Calculated properties

- Co2NiPtSi8 [P2/m]: PBE mean interatomic distance between nickel and its 8 nearest neighbouring atoms 2.371 Å, mean interatomic distance between platinum and its 8 nearest neighbouring atoms 2.478 Å
- AuCoNi2Sn4 [P2/m]: PBEsol mean interatomic distance between nickel and its 8 nearest neighbouring atoms 2.626 Å, mean interatomic distance between cobalt and its 8 nearest neighbouring atoms 2.550 Å